First-principles data

| compound | space group | system | method | remark | near-Fermi-level density of states (DOS, window half-width ≈ 0.2 eV) [states/eV per atom] | Fermi-surface average of vF [10⁵ m/s] |
|---|---|---|---|---|---|---|
| Au3Cu | Pm-3m | +2% biaxial strain in the (110) plane, other dimensions held | SCAN | doubtful: the k-mesh, or the interpolation on it, may be too coarse | 0.329 | 8.703 |